defect chalcopyrite zinc indium telluride was studied in DFT (PBEsol), where its theoretical minimum direct band gap equals 0.87 eV. Measurements on it find a smallest direct gap of 1.87 eV (reflectivity). Ba3Ir4Ge4 (I-43m) was studied in r2SCAN meta-GGA, where its ρ_calc equals 10.04 g/cm3, its E_hull (compound itself excluded from the hull) equals 80 meV atom⁻¹, its cohesive energy equals 5.16 eV atom⁻¹ and its DOS(EF) equals 0.57 per eV per atom.